## ordered PaSe0.8S0.2 (space group R-3m), ISPIN = 1
r²SCAN results
shear modulus: 41.6 GPa
Young's modulus: 112 GPa

## ZnBeSe2 (space group Pna21)
r²SCAN results
D_calc: 4.88 g/cc
energy above the lowest-energy combination of other phases: 13 meV atom⁻¹
cohesive energy per atom: 3.46 eV/atom

## Fe2NbN2 (space group P-3)
r2SCAN+rVV10 results
shear modulus: 70 GPa
Young's modulus: 186 GPa

## BaMnRuH6 (space group P63mc)
HSE results
calculated band gap Eg: 3.38 eV

## Sc2Fe (space group P-1), (20-1) surface
r²SCAN results
γ_surf: 1.34 J/m²

## MgAl10O16 (space group R3m)
diffusion Monte Carlo on cohesion (with LDA's fixed nodes, against r2SCAN) results
DMC correction to the cohesive energy: 0.00 eV/atom

## Co3GaC (space group Pm-3m)
r2SCAN+DMFT at 600 K with a fixed double counting, paramagnetic results
DMFT spectral gap in the paramagnetic state: 0.0 eV
maximum instantaneous local moment along a single axis (DMFT): 1.42 Bohr magnetons
largest dynamically screened local magnetic moment along a single axis in the paramagnetic phase (DMFT): 0.21 Bohr magnetons

## Mg3CrN4 (space group Pmn21)
r²SCAN results
formation energy per atom: -0.88 eV/atom

## Li3Nb3Mo4B20 (space group Immm)
r²SCAN results
compression modulus: 263 GPa

## MnSi2Bi (space group P2/m)
r2SCAN+rVV10 results
D_calc: 7.69 g/cc
energy above the lowest-energy combination of other phases: 115 meV atom⁻¹
cohesive energy per atom: 4.00 eV/atom
DOS at EF: 0.20 per eV per atom

## RuSiO4 (space group Pmma)
r²SCAN results
net magnetization: 0.00 Bohr magnetons per atom

## ZnInTe (space group Pc)
r2SCAN+rVV10 results
D_calc: 6.14 g/cc
energy above the lowest-energy combination of other phases: 36 meV atom⁻¹
cohesive energy per atom: 2.60 eV/atom
DOS at EF: 0.14 per eV per atom